Computed values

| crystal | symmetry | method | result |
|---|---|---|---|
| PuInSr$_{2}$O$_{6}$ | P2$_{1}$/c, no. 14 | HSE06 hybrid DFT | theoretical smallest direct band-gap energy E$_{g}$,dir 2.93 eV |
| YNbO2(SeO3)2 | Cmce | r2SCAN meta-GGA | theoretical smallest direct band-gap energy E$_{g}$,dir 2.81 eV |
| RuKH$_{2}$Br$_{8}$ | C2/m, no. 12 | HSE06 hybrid DFT | theoretical smallest direct band-gap energy E$_{g}$,dir 0.87 eV |
| Pu$_{2}$KBr$_{6}$ | P$\bar{3}$1m, no. 162 | r2SCAN+U | theoretical smallest direct band-gap energy E$_{g}$,dir 0.25 eV; theoretical band gap including spin-orbit coupling 0.24 eV |
| Sr2Co(PO4)2 | P21/c | HSE06 hybrid DFT | theoretical smallest direct band-gap energy E$_{g}$,dir 4.94 eV |
| Ra4PbF10 | R-3m | HSE06 hybrid DFT | theoretical smallest direct band-gap energy E$_{g}$,dir 6.40 eV; theoretical band gap including spin-orbit coupling 5.88 eV; theoretical lowest direct bandgap including spin-orbit interaction 5.92 eV |
| CuLaSrSe$_{3}$ | Cmcm, no. 63 | r2SCAN+rVV10 | theoretical smallest direct band-gap energy E$_{g}$,dir 1.69 eV |
| La6MnBr10 | P-1 | HSE06 hybrid DFT | theoretical smallest direct band-gap energy E$_{g}$,dir 0.94 eV |
| Bi$_{2}$K$_{4}$RbCs | P$\bar{6}$m2, no. 187 | r2SCAN+rVV10 | theoretical smallest direct band-gap energy E$_{g}$,dir 0.26 eV; theoretical band gap including spin-orbit coupling 0.00 eV |
| Ag$_{2}$NiB$_{2}$O$_{6}$ | C2/m, no. 12 | HSE06 hybrid DFT | theoretical smallest direct band-gap energy E$_{g}$,dir 1.32 eV |
| δ-AlO$_{2}$H | Pmn2$_{1}$, no. 31 | HSE06 hybrid DFT | theoretical smallest direct band-gap energy E$_{g}$,dir 7.86 eV; theoretical band gap including spin-orbit coupling 7.86 eV |
| Te$_{2}$SeO$_{7}$ | Pmn2$_{1}$, no. 31 | HSE06 hybrid DFT | theoretical smallest direct band-gap energy E$_{g}$,dir 4.71 eV; theoretical band gap including spin-orbit coupling 4.49 eV; theoretical lowest direct bandgap including spin-orbit interaction 4.62 eV |
| VTl$_{2}$CsBr$_{8}$ | P2/m, no. 10 | HSE06 hybrid DFT | theoretical smallest direct band-gap energy E$_{g}$,dir 0.20 eV; theoretical band gap including spin-orbit coupling 0.19 eV |
| C13H12N4O7 | P-1 | HSE06 hybrid DFT | theoretical smallest direct band-gap energy E$_{g}$,dir 2.92 eV; theoretical band gap including spin-orbit coupling 2.85 eV |
| InN$_{3}$H$_{9}$Cl$_{3}$ | P$\bar{1}$, no. 2 | r2SCAN+rVV10 | theoretical smallest direct band-gap energy E$_{g}$,dir 4.63 eV |
| BaSrAuI | R3m | HSE06 hybrid DFT | theoretical smallest direct band-gap energy E$_{g}$,dir 0.23 eV; theoretical band gap including spin-orbit coupling 0.07 eV; theoretical lowest direct bandgap including spin-orbit interaction 0.10 eV |